DFT results

Task: estimate the PBE0-D3(BJ)//ωB97X-D3(BJ) result for the dissociative attachment process e + ZrCl2(NH2)2 → Cl⁻ + ZrCl(NH2)2 in the gas phase (remark: not checked against measurements).
Answer: thermochemical onset at 0 K 1.52 eV